Computed values

We ran r2SCAN+U+rVV10 on K2EuCuCl6 (P-1) and found that its E_f is -1.97 eV per atom.
When electrons in trigonal Zn4MgS5 (P3m1, no. 156) is calculated with HSE06 with spin–orbit coupling, the thermopower at 600 K for a doping level of 1e+18 cm⁻³ is -380 uV/K, the thermopower at 600 K for a doping level of 1e+19 cm⁻³ is -191 uV/K and the thermopower at 600 K for a doping level of 1e+20 cm⁻³ is -66 uV/K.